Calculated properties

r2SCAN predicts that Mn on Al's site in Al7BN8 (Cm) (an ordered alloy, on the 4b site with 4 N neighbours at a mean 1.90 Å) has a μ_Mn in the PAW sphere at defect charge state q = +3 of 1.19 μ_B, a μ_Mn in the PAW sphere at defect charge state q = +2 of 1.88 μ_B, a μ_Mn in the PAW sphere at defect charge state q = +1 of 2.75 μ_B, a μ_Mn in the PAW sphere at defect charge state q = 0 of 3.57 μ_B, a μ_Mn in the PAW sphere at defect charge state q = -1 of 4.23 μ_B and a μ_Mn in the PAW sphere at defect charge state q = -2 of 3.93 μ_B.